Calculated properties

VBiO5 (space group C2/c)
functional: HISS
lowest Γ-point phonon frequency excluding acoustic modes (imaginary reported as negative): 33.27 cm⁻¹

scheelite-type lead molybdenum oxide, at 6 GPa
functional: r²SCAN
volume change: -6.660 %

rhombohedral Mg4 O5 Zn1 (space group No. 166), +1.6% isotropic strain within the (0001) plane
functional: HSE06+BSE
binding energy E_bind of the lowest momentum-direct exciton: 0.622 eV
index of refraction n at a wavelength of 589 nm accounting for electron-hole attraction: 1.877

RbHS (space group Cmcm), at 3 GPa, started as Ama2
functional: r²SCAN
crystal density: 3.042 g/cc
avg. NN distance r_NN: 1.934 Å
minimum nearest-neighbour distance for Rb: 3.114 Å